crystal	case	theory	spin population summed over all Mg atoms [electrons]	spin population summed over all O atoms [electrons]
B1 MgO	magnesium divacancy (V(Mg)–V(Mg)), charge -2, spin 1, about D2h symmetry	HSE06 hybrid DFT	-0.01	2.01